Computed values

r2SCAN predicts that orthorhombic LuTeCl (#59) has a high-frequency dielectric constant ε<sub>∞</sub> (r2SCAN) of 5.59.

r2SCAN predicts that HfReBeB (Amm2) has a mean atomic volume of 11.7 A^3/atom.

r2SCAN+rVV10 gives orthorhombic Rb<sub>2</sub>PdSe<sub>2</sub> (#71) a static k value of 8.6.

r2SCAN+rVV10 gives orthorhombic TlHf<sub>2</sub>Se<sub>6</sub> (#71) a mean atomic volume of 24.5 A^3/atom.

HSE06 predicts that YTiO3Cl (C2/m) has a calculated band gap of 4.80 eV.

r2SCAN+rVV10, at 0 K, by one route gives hexagonal NaMgBi (#186) a spontaneous polarization P<sub>s</sub> of 21.3 μC cm⁻².

HSE06 predicts that Li8HfO6 (R-3) has a net magnetic moment μ of 0.00 Bohr magnetons per atom.

PBEsol predicts that DyIr2Ga3 (P6/mmm) has a heat of formation of -0.60 eV atom⁻¹.

r2SCAN+rVV10 gives hexagonal SrHg<sub>2</sub> (#191) a net magnetic moment μ of 0.00 Bohr magnetons per atom.

r2SCAN gives hexagonal Ca<sub>3</sub>GeO (#190) a heat of formation of -1.72 eV atom⁻¹.

r2SCAN+U+rVV10 predicts that hexagonal cesium manganese bromide (CsMnBr<sub>3</sub>) (#194) has a smallest separation ΔE<sub>min</sub> to the next band for near-edge hole states of 0.00 eV, a lowest hole effective mass in any crystal direction of 2.45 m_e, a hole effective mass in the heaviest direction of 11.29 m_e and a splitting between the top two valence bands at the VBM of 0.07 eV.

a calculation of effective masses (r2SCAN on HSE06's structure, without spin-orbit coupling) gives tetragonal Ba<sub>4</sub>Hf<sub>3</sub>PoO<sub>12</sub> (#87) an average hole effective mass (r2SCAN) of 0.68 m_e, a DOS effective mass of electrons m<sub>de</sub> of 1.42 m_e, a lightest principal electron mass of 0.38 m_e, an energy separation to the next conduction band at the CBM of 0.50 eV, a hole density-of-states effective mass of 2.00 m_e and a lowest hole effective mass in any crystal direction of 0.47 m_e.